We ran r2SCAN on Cu2Ta4O11 in C2/c and found that its formation energy is -2.60 eV per atom.

We ran r²SCAN+rVV10 on Cs2BeSnSe4 in Fddd and found that its formation energy is -1.04 eV per atom.

When ScPdPtIn in F-43m is calculated with r2SCAN, the formation energy is -0.98 eV per atom.

When CsNaCdCl4 in P2_1/m is calculated with r²SCAN+rVV10, the formation energy is -1.85 eV per atom.

When Nb2NiTe2Se4 in C2/m is calculated with r²SCAN+rVV10, the formation energy is -0.63 eV per atom.

When ordered Mg0.5Zn2.5Pt in Immm is calculated with r2SCAN, the formation energy is -0.40 eV per atom.

We ran r2SCAN on LaY2RhPd2Sn3 in Amm2 and found that its formation energy is -0.98 eV per atom.

We ran r²SCAN+rVV10 on RbBiMgSe3 in P2_1/m and found that its formation energy is -1.07 eV per atom.

When Fe3Co in P-1 is calculated with r2SCAN, the formation energy is -0.12 eV per atom.

We ran r2SCAN on WNi4Ir in F-43m and found that its formation energy is -0.08 eV per atom.

We ran r2SCAN on HfMoGe in Pnma and found that its formation energy is -0.59 eV per atom.

When EuMgPd in Pnma is calculated with r2SCAN, the formation energy is -0.60 eV per atom.

When Fe3Ir in Fm-3m is calculated with r2SCAN, the formation energy is -0.16 eV per atom.

We ran r²SCAN+rVV10 on InSiPo in R-3m and found that its formation energy is -0.06 eV per atom.

When WRh3 in Pmmn is calculated with r2SCAN, the formation energy is -0.27 eV per atom.

When Bi5O7F in C2/m is calculated with r²SCAN+rVV10, the formation energy is -1.43 eV per atom.